Calculated properties

orthorhombic CdIn2GeSb2As2 (Fmm2, orthorhombic); r2SCAN meta-GGA; cell volume per atom: 30 A^3/atom
rhombohedral Sr2IrCu (R3m, rhombohedral); r2SCAN meta-GGA; cell volume per atom: 31 A^3/atom